{"compound": "Cu6Sn2BiSb", "space_group": "P-6m2", "method": "PET-OMAD-S (machine-learned potential)", "C11 [GPa]": 78.32, "C12 [GPa]": 128.9, "C13 [GPa]": 64.01, "C33 [GPa]": 125.8, "C44 [GPa]": -3.10}
{"compound": "CO2", "space_group": "P42/mnm", "method": "SevenNet-l3i5+D3(BJ) (machine-learned potential)", "C11 [GPa]": 6.41, "C12 [GPa]": 8.33, "C13 [GPa]": 7.16, "C33 [GPa]": 24.12, "C44 [GPa]": 6.99}
{"compound": "Sn3CdS4", "space_group": "P-43m", "method": "PBEsol", "remark": "doubtful: the cell is unstable against strain in DFT", "C11 [GPa]": 42.13, "C12 [GPa]": 42.50, "C44 [GPa]": -36.66}
{"compound": "VNi", "space_group": "Pm-3m", "method": "HSE06", "remark": "doubtful: the cell is unstable against strain in DFT", "C11 [GPa]": 159.8, "C12 [GPa]": 379.9, "C44 [GPa]": -24.08}
{"compound": "VIrCoGe", "space_group": "P4mm", "method": "HSE06", "remark": "doubtful: the cell is unstable against strain in DFT", "C11 [GPa]": 223.0, "C12 [GPa]": 303.3, "C13 [GPa]": 146.1, "C33 [GPa]": 468.0, "C44 [GPa]": 49.51}
{"compound": "Ni6NAsBi2", "space_group": "Fm-3m", "method": "MACE-MPA-0 (machine-learned potential)", "C11 [GPa]": 187.4, "C12 [GPa]": 74.33, "C44 [GPa]": -19.45}
{"compound": "Cd6Ni2Pt", "space_group": "P-3m1", "method": "MACE-MPA-0 (machine-learned potential)", "C11 [GPa]": 126.6, "C12 [GPa]": 80.03, "C13 [GPa]": 47.85, "C33 [GPa]": 113.6, "C44 [GPa]": 8.44}
{"compound": "BaPbBr", "space_group": "R-3m", "system": "on the lattice of BaPbI", "method": "rev-vdW-DF2", "C11 [GPa]": 28.92, "C12 [GPa]": 11.42, "C13 [GPa]": -1.73, "C33 [GPa]": -7.65, "C44 [GPa]": 2.50}